Computed values

compound; space group; theory; remark; ΔH_f [eV/atom]
Mg3NSb; Pm-3m, No. 221; HSE06 hybrid DFT; doubtful: it includes the strain energy of another functional's geometry; -0.7